## Zn₂C₂Co₃Ni₃ (space group R3̄m, No. 166), superlattice with 1/1 periodicity
PBEsol results
cell volume per atom: 10 A^3/atom

## BiAlGaSb (space group P3m1, No. 156), superlattice with 1/1 periodicity
PET-OMat-S (machine-learned potential) results
enthalpy of formation: 0.0 eV atom⁻¹

## IrCo₃ (space group P6₃/mmc, No. 194)
PET-OMat-S (machine-learned potential) results
cell volume per atom: 12 A^3/atom

## CoNiSi2Ge2 (space group R3m), 4 + 4 superlattice
MACE-MPA-0 (machine-learned potential) results
enthalpy of formation: -0.3 eV atom⁻¹